DFT results

We ran DFT-LDA on the (001) surface plane of FeB-type zirconium monogermanide (10.8 Å film) and found that its density of states N(E) averaged over approximately E_F ± 0.2 eV is 0.508 states/eV per atom.